DFT results

When a self-supporting film (orientation (0001), thickness 0.79 nm) of Co (P6₃/mmc, #194) (4 atomic layers, 300 K, current along [11-20]) is calculated with RPBE on rescaled PBEsol geometries (remark: not checked against measurements; a lower magnetic state may have been missed), the ballistic conductance per unit width at E − E_F = -0.2 eV is 11.4 G₀/nm, the ballistic conductance per unit width at E − E_F = -0.1 eV is 11.5 G₀/nm, the ballistic conductance per unit width at E − E_F = +0.1 eV is 12.6 G₀/nm and the ballistic conductance per unit width at E − E_F = +0.2 eV is 14.2 G₀/nm.
We ran PBEsol + non-self-consistent spin-orbit coupling on rescaled r2SCAN geometries on a self-supporting film (orientation (101), thickness 2.97 nm) of tungsten silicide (WSi₂) (I4/mmm, #139) (30 atomic layers, both faces Si-terminated and cut 0.99 Å above the next W layer, 300 K, current along [010]) (remark: not checked against measurements) and found that its ballistic conductance divided by width (G_b/W) is 10.3 G₀/nm, its ballistic conductance per unit cross-sectional area is 0.270 ×10¹⁵ S/m², its ballistic conductance per area normalized to the bulk value is 2.06 and its conductivity ratio σ/σ_bulk assuming equal, constant relaxation times is 1.29.
We ran RPBE on rescaled r2SCAN geometries on a self-supporting film (orientation (10-10), thickness 2.35 nm) of Ru (P6₃/mmc, #194) (20 atomic layers, both faces Ru-terminated and cut 0.78 Å above the next layer, 300 K, current along [1-210]) (remark: not checked against measurements; functionals differ widely on its moments) and found that its ballistic conductance divided by width (G_b/W) is 36.8 G₀/nm, its ballistic conductance per unit cross-sectional area is 1.20 ×10¹⁵ S/m², its ballistic conductance per area normalized to the bulk value is 0.839, its conductivity ratio σ/σ_bulk assuming equal, constant relaxation times is 0.659 and its ballistic conductance fraction max(G↑, G↓)/(G↑ + G↓) is 50 %.
We ran RPBE on rescaled r2SCAN geometries on a self-supporting film (orientation (10-10), thickness 1.12 nm) of molybdenum phosphide (MoP) (P-6m2, #187) (8 atomic layers, unlike faces with the top one P-terminated, with 9.7 F atoms/nm² adsorbed in an ordered layer on the top face, 300 K, current along [0001]) (remark: not checked against measurements) and found that its ballistic conductance per unit width at E − E_F = -0.2 eV is 10.0 G₀/nm, its ballistic conductance per unit width at E − E_F = -0.1 eV is 7.99 G₀/nm, its ballistic conductance per unit width at E − E_F = +0.1 eV is 7.81 G₀/nm and its ballistic conductance per unit width at E − E_F = +0.2 eV is 7.97 G₀/nm.
We ran r2SCAN meta-GGA on a self-supporting film (orientation (100), thickness 1.79 nm) of nickel silicide (NiSi₂) (Fm-3m, #225) (13 atomic layers, both faces Si-terminated, 300 K, current along [011]) (remark: not checked against measurements) and found that its ballistic conductance divided by width (G_b/W) is 13.8 G₀/nm, its ballistic conductance per unit cross-sectional area is 0.594 ×10¹⁵ S/m², its ballistic conductance per area normalized to the bulk value is 1.08 and its conductivity ratio σ/σ_bulk assuming equal, constant relaxation times is 1.11.
When a self-supporting film (orientation (100), thickness 1.82 nm) of Ta (Im-3m, #229) (11 atomic layers, 300 K, current along [011]) is calculated with PBEsol + non-self-consistent spin-orbit coupling on rescaled r2SCAN geometries (remark: not checked against measurements), the ballistic conductance per unit width at E − E_F = -0.2 eV is 31.2 G₀/nm, the ballistic conductance per unit width at E − E_F = -0.1 eV is 31.0 G₀/nm, the ballistic conductance per unit width at E − E_F = +0.1 eV is 22.9 G₀/nm and the ballistic conductance per unit width at E − E_F = +0.2 eV is 21.2 G₀/nm.
We ran RPBE on rescaled r2SCAN geometries on a self-supporting film (orientation (110), thickness 0.72 nm) of intermetallic Al₃Sc (Pm-3m, #221) (5 atomic layers, both faces Al-terminated, with 4.2 N atoms/nm² adsorbed in an ordered layer on the top face, 300 K, current along [001]) (remark: not checked against measurements) and found that its ballistic conductance per unit width at E − E_F = -0.2 eV is 5.51 G₀/nm, its ballistic conductance per unit width at E − E_F = -0.1 eV is 5.23 G₀/nm, its ballistic conductance per unit width at E − E_F = +0.1 eV is 3.47 G₀/nm and its ballistic conductance per unit width at E − E_F = +0.2 eV is 3.20 G₀/nm.
We ran PBEsol on rescaled r2SCAN geometries on a free-standing 0.67 nm thick (110) film of W (Im-3m) (3 atomic layers, 300 K, current along [001]) (remark: not checked against measurements) and found that its ballistic conductance divided by width (G_b/W) is 12.4 G₀/nm, its ballistic conductance per unit cross-sectional area is 1.44 ×10¹⁵ S/m², its ballistic conductance per area normalized to the bulk value is 1.45 and its conductivity ratio σ/σ_bulk assuming equal, constant relaxation times is 1.10.
When a self-supporting film (orientation (110), thickness 2.95 nm) of intermetallic RuAl (Pm-3m, #221) (14 atomic layers, with 7.9 N atoms/nm² adsorbed in an ordered layer on the top face, 300 K, current along [1-10]) is calculated with RPBE on rescaled r2SCAN geometries (remark: not checked against measurements; functionals differ widely on its moments), the ballistic conductance divided by width (G_b/W) is 29.2 G₀/nm, the ballistic conductance per unit cross-sectional area is 0.756 ×10¹⁵ S/m², the ballistic conductance per area normalized to the bulk value is 0.569, the conductivity ratio σ/σ_bulk assuming equal, constant relaxation times is 0.410 and the G_bal/G_bal,clean along the same crystal direction is 0.830.
We ran r2SCAN meta-GGA on a self-supporting film (orientation (111), thickness 0.66 nm) of Rh (Fm-3m, #225) (3 atomic layers, with 8 Cl atoms/nm² adsorbed in an ordered layer on the top face, 300 K, current along [10-1]) (remark: not checked against measurements; the adsorbed atoms are so close that they probably repel and overlap) and found that its ballistic conductance divided by width (G_b/W) is 13.3 G₀/nm, its ballistic conductance per unit cross-sectional area is 1.56 ×10¹⁵ S/m², its ballistic conductance per area normalized to the bulk value is 0.676, its conductivity ratio σ/σ_bulk assuming equal, constant relaxation times is 0.441 and its G_bal/G_bal,clean along the same crystal direction is 0.752.
When a self-supporting film (orientation (100), thickness 1.16 nm) of Ir (Fm-3m, #225) (6 atomic layers, with 6.7 N atoms/nm² adsorbed in an ordered layer on the top face, 300 K, current along [011]) is calculated with PBEsol + non-self-consistent spin-orbit coupling on rescaled r2SCAN geometries (remark: not checked against measurements), the ballistic conductance per unit width at E − E_F = -0.2 eV is 17.1 G₀/nm, the ballistic conductance per unit width at E − E_F = -0.1 eV is 16.2 G₀/nm, the ballistic conductance per unit width at E − E_F = +0.1 eV is 16.6 G₀/nm and the ballistic conductance per unit width at E − E_F = +0.2 eV is 15.9 G₀/nm.
When a free-standing 0.72 nm thick (100) film of NiAl (Pm-3m) (5 atomic layers, both faces Al-terminated, with 6.1 F atoms/nm² adsorbed in an ordered layer on the top face, 300 K, current along [011]) is calculated with PBEsol on rescaled r2SCAN geometries (remark: not checked against measurements), the ballistic conductance divided by width (G_b/W) is 7.87 G₀/nm, the ballistic conductance per unit cross-sectional area is 0.852 ×10¹⁵ S/m², the ballistic conductance per area normalized to the bulk value is 0.826 and the conductivity ratio σ/σ_bulk assuming equal, constant relaxation times is 0.873.
When a self-supporting film (orientation (111), thickness 0.73 nm) of Mo (Im-3m, #229) (8 atomic layers, with 5.8 H atoms/nm² adsorbed in an ordered layer on the top face, 300 K, current along [10-1]) is calculated with PBEsol on rescaled r2SCAN geometries (remark: not checked against measurements), the ballistic conductance per unit width at E − E_F = -0.2 eV is 5.94 G₀/nm, the ballistic conductance per unit width at E − E_F = -0.1 eV is 5.50 G₀/nm, the ballistic conductance per unit width at E − E_F = +0.1 eV is 5.02 G₀/nm and the ballistic conductance per unit width at E − E_F = +0.2 eV is 4.51 G₀/nm.
When a self-supporting film (orientation (001), thickness 0.35 nm) of nickel silicide (Ni₂Si) (Pnma, #62) (6 atomic layers, both faces Ni-terminated and cut 0.64 Å above the next Si layer, 300 K, current along [010]) is calculated with r2SCAN meta-GGA (remark: not checked against measurements), the ballistic conductance per unit width at E − E_F = -0.2 eV is 4.36 G₀/nm, the ballistic conductance per unit width at E − E_F = -0.1 eV is 5.34 G₀/nm, the ballistic conductance per unit width at E − E_F = +0.1 eV is 5.37 G₀/nm and the ballistic conductance per unit width at E − E_F = +0.2 eV is 5.35 G₀/nm.
When a self-supporting film (orientation (010), thickness 1.84 nm) of nickel silicide (NiSi) (Pnma, #62) (11 atomic layers, with 3.5 F atoms/nm² adsorbed in an ordered layer on the top face, 300 K, current along [001]) is calculated with PBEsol on rescaled r2SCAN geometries (remark: not checked against measurements), the ballistic conductance per unit width at E − E_F = -0.2 eV is 8.94 G₀/nm, the ballistic conductance per unit width at E − E_F = -0.1 eV is 8.55 G₀/nm, the ballistic conductance per unit width at E − E_F = +0.1 eV is 8.03 G₀/nm and the ballistic conductance per unit width at E − E_F = +0.2 eV is 8.07 G₀/nm.
When a self-supporting film (orientation (100), thickness 1.07 nm) of Cu (Fm-3m, #225) (6 atomic layers, 300 K, current along [011]) is calculated with RPBE on rescaled r2SCAN geometries (remark: not checked against measurements), the ballistic conductance divided by width (G_b/W) is 15.6 G₀/nm, the ballistic conductance per unit cross-sectional area is 1.10 ×10¹⁵ S/m², the ballistic conductance per area normalized to the bulk value is 0.981 and the conductivity ratio σ/σ_bulk assuming equal, constant relaxation times is 0.870.
When a self-supporting film (orientation (001), thickness 0.43 nm) of titanium silicide (TiSi₂) (Fddd, #70) (with a the shortest axis and c the longest, 2 atomic layers, 300 K, current along [1-10]) is calculated with RPBE on rescaled r2SCAN geometries (remark: not checked against measurements), the ballistic conductance per unit width at E − E_F = -0.2 eV is 3.66 G₀/nm, the ballistic conductance per unit width at E − E_F = -0.1 eV is 4.13 G₀/nm, the ballistic conductance per unit width at E − E_F = +0.1 eV is 4.38 G₀/nm and the ballistic conductance per unit width at E − E_F = +0.2 eV is 4.24 G₀/nm.
We ran r2SCAN meta-GGA on a self-supporting film (orientation (100), thickness 0.49 nm) of intermetallic PtAl (P2₁3, #198) (4 atomic layers, both faces Al/Pt-terminated and cut 0.92 Å above the next Al/Pt layer, 300 K, current along the more conductive in-plane <100> axis) (remark: not checked against measurements) and found that its ballistic conductance per unit width at E − E_F = -0.2 eV is 5.65 G₀/nm, its ballistic conductance per unit width at E − E_F = -0.1 eV is 5.13 G₀/nm, its ballistic conductance per unit width at E − E_F = +0.1 eV is 4.35 G₀/nm and its ballistic conductance per unit width at E − E_F = +0.2 eV is 4.38 G₀/nm.
We ran PBEsol on rescaled r2SCAN geometries on a self-supporting film (orientation (11-20), thickness 1.78 nm) of Os (P6₃/mmc, #194) (13 atomic layers, 300 K, current along [1-100]) (remark: not checked against measurements; the relaxation wasn't fully converged; functionals differ widely on its moments) and found that its ballistic conductance divided by width (G_b/W) is 14.6 G₀/nm, its ballistic conductance per unit cross-sectional area is 0.637 ×10¹⁵ S/m², its ballistic conductance per area normalized to the bulk value is 0.561 and its conductivity ratio σ/σ_bulk assuming equal, constant relaxation times is 0.201.
When a free-standing 1.06 nm thick (110) film of IrAl (Pm-3m) (5 atomic layers, with 7.9 H atoms/nm² adsorbed in an ordered layer on the top face, 300 K, current along [001]) is calculated with RPBE on rescaled r2SCAN geometries (remark: not checked against measurements), the ballistic conductance per unit width at E − E_F = -0.2 eV is 9.73 G₀/nm, the ballistic conductance per unit width at E − E_F = -0.1 eV is 9.02 G₀/nm, the ballistic conductance per unit width at E − E_F = +0.1 eV is 8.18 G₀/nm and the ballistic conductance per unit width at E − E_F = +0.2 eV is 7.51 G₀/nm.
We ran PBEsol on rescaled r2SCAN geometries on a self-supporting film (orientation (110), thickness 1.13 nm) of molybdenum silicide (MoSi₂) (I4/mmm, #139) (5 atomic layers, with 5.6 F atoms/nm² adsorbed in an ordered layer on the top face, 300 K, current along [1-1-1]) (remark: not checked against measurements) and found that its ballistic conductance per unit width at E − E_F = -0.2 eV is 7.44 G₀/nm, its ballistic conductance per unit width at E − E_F = -0.1 eV is 5.30 G₀/nm, its ballistic conductance per unit width at E − E_F = +0.1 eV is 4.30 G₀/nm and its ballistic conductance per unit width at E − E_F = +0.2 eV is 5.20 G₀/nm.
When a self-supporting film (orientation (100), thickness 0.71 nm) of cobalt silicide (CoSi₂) (Fm-3m, #225) (5 atomic layers, both faces Si-terminated, with 7.1 H atoms/nm² adsorbed in an ordered layer on the top face, 300 K, current along [011]) is calculated with PBEsol on rescaled r2SCAN geometries (remark: not checked against measurements), the ballistic conductance per unit width at E − E_F = -0.2 eV is 7.44 G₀/nm, the ballistic conductance per unit width at E − E_F = -0.1 eV is 6.76 G₀/nm, the ballistic conductance per unit width at E − E_F = +0.1 eV is 7.01 G₀/nm and the ballistic conductance per unit width at E − E_F = +0.2 eV is 7.66 G₀/nm.
We ran DFT (PBEsol) on a self-supporting film (orientation (111), thickness 1.36 nm) of Pt (Fm-3m, #225) (6 atomic layers, 300 K, current along [10-1]) (remark: not checked against measurements) and found that its ballistic conductance per unit width at E − E_F = -0.2 eV is 34.8 G₀/nm, its ballistic conductance per unit width at E − E_F = -0.1 eV is 34.6 G₀/nm, its ballistic conductance per unit width at E − E_F = +0.1 eV is 28.3 G₀/nm and its ballistic conductance per unit width at E − E_F = +0.2 eV is 24.4 G₀/nm.
We ran PBEsol on rescaled r2SCAN geometries on a self-supporting film (orientation (101), thickness 0.37 nm) of intermetallic CuAl₂ (I4/mcm, #140) (6 atomic layers, both faces Al-terminated and cut 0.34 Å above the next Cu layer, 300 K, current along [1-1-1]) (remark: not checked against measurements) and found that its ballistic conductance divided by width (G_b/W) is 4.26 G₀/nm, its ballistic conductance per unit cross-sectional area is 0.880 ×10¹⁵ S/m², its ballistic conductance per area normalized to the bulk value is 0.895 and its conductivity ratio σ/σ_bulk assuming equal, constant relaxation times is 0.470.